First-principles data

[r2SCAN] fcc Au Σ9 (221)/[11̄0] symmetric tilt GB with Sn substituted for Au, 76-site bicrystal (narrowest width 5.8 Å, GBs 13 Å apart) with one Sn per 0.51 nm² of GB, stretched normal to the GB plane at 0 K with the lateral cell vectors frozen, strain defined with respect to the clean GB cell's length: d(Au–Au) of the most-stretched pair at ε = 0% = 2.89 Å, r_void (largest void, to the closest nucleus) at 0% applied strain = 2.2 Å